DFT results

| compound | symmetry | method | result |
|---|---|---|---|
| hexagonal Y₂HgZn₃ | No. 191 | GGA-PBE | atomic volume 21 Å³ per atom |
| cubic NaLaS₂ | No. 227 | r²SCAN | atomic volume 26 Å³ per atom |
| tetragonal PtTl₂ | No. 140 | PBEsol with the coupling to phonons | Sommerfeld coefficient 4.29 mJ/(mol K²) |
| ScHfNi2H6 | Amm2 | PBEsol, quasi-harmonic to first order | mean linear CTE (300–1000 K, PBEsol) 13.6 ×10⁻⁶ K⁻¹; α_L (directional mean, 300 K, PBEsol) 9.4 ×10⁻⁶ K⁻¹; thermodynamic Gruneisen parameter γ_th from PBEsol at T = 300 K 1.47 |